crystal, symmetry, method, remark, result
RbMg2Hg2As3, #47, PET-MAD-S 1.6 (machine-learned potential), -, average volume per atom 26.3 A^3/atom
WSnS2Se2, #8, rVV10, without LO-TO splitting, highest Γ-point phonon frequency 338 cm⁻¹